Computed values

one HF molecule interacting with a free-standing graphene sheet with a naphthalene-shaped ten-atom vacancy whose 8 edge atoms are each bonded to one H atom; r2SCAN+rVV10; vibrational zero-point correction to the saddle-point energy for permeation, measured from the free gas: 0.023 eV
beta-N4Si3, B-B pair (B_Si–B_Si), charge -1, spin 1/2, about Cs symmetry, nucleus: Si with 4 N at 1.73 to 1.81 Å, 1.81 Å from the atom with the most spin; HSE06; N↑ − N↓ in the atom's Voronoi cell: 0.005 electrons; N_s↑ − N_s↓ in the atom's PAW sphere: -0.004 electrons; l = 1 component of the spin population in the atom's PAW sphere: -0.007 electrons; d-orbital spin population in the atom's PAW sphere: 0.007 electrons
InGaZnO4 in the amorphous state, Zn atom (bonded to 3 O at 1.90 to 1.92 Å), quenched, defect-free, sample ID 8; HSE06 on r2SCAN geometries (remark: such values missed their lab check; a learned potential made the glass); zinc-67 quadrupolar coupling C_Q: 55.0 MHz
CH3CH on the mixed aluminum/scandium-terminated Al3Sc (111) surface; rev-vdW-DF2 (remark: this method missed its lab check); formation energy w.r.t. CH4(g) + H2(g): 1.02 eV
m-HfO2, substitutional F on the O site (F_O), threefold-coordinated O site, +1 charge state, free-carrier scattering neglected, defect concentration 1×10²⁰ cm⁻³; HSE06 (partly with r2SCAN force constants) + T-matrix and Boltzmann transport (remark: the same calculation in r2SCAN missed its lab check on dopants that give free carriers; the defect's scattering is probably a little low; the host's anharmonic force constants fit less well than usual); defect contribution to the mean phonon scattering rate at 1.5 THz: 0.37 ns⁻¹; defect contribution to the mean phonon scattering rate at 2 THz: 1.3 ns⁻¹; defect contribution to the mean phonon scattering rate at 3 THz: 7.7 ns⁻¹; defect contribution to the mean phonon scattering rate at 4 THz: 19 ns⁻¹; defect contribution to the mean phonon scattering rate at 6 THz: 36 ns⁻¹; defect contribution to the mean phonon scattering rate at 8 THz: 53 ns⁻¹
HF on clean TaC(100), coverage 0.78 per nm², reacted: split into F (on Ta) and H (on Ta), 1 F-H bond opened; RPBE (remark: the same calculation in r2SCAN+rVV10 missed its lab check; other products may be lower); reactive adsorption energy from the gas (negative if exothermic): -1.29 eV
cubic Ge (Fd-3m), under hydrostatic tension; PBEsol (remark: not checked against measurements); σ_ideal in hydrostatic tension (true stress, first peak): 10.4 GPa; average engineering linear strain at the stress maximum: 16 %
the gas-phase dissociative ionization e⁻ + GeOF2 → GeOF⁺ + F + 2 e⁻; B2GP-PLYP-D3(BJ)//ωB97X-D3(BJ) (remark: not checked against measurements); thermodynamic energy threshold E_thr at 0 K: 14.71 eV